Calculated properties

## HfN6VW4 in P3m1, trigonal
PET-OMat-S (machine-learned potential) results
remark: not the ground state
formation energy per atom: -0.37 eV per atom

## F6NiZr in R-3, rhombohedral
HSE06 results
formation energy per atom: -3.40 eV per atom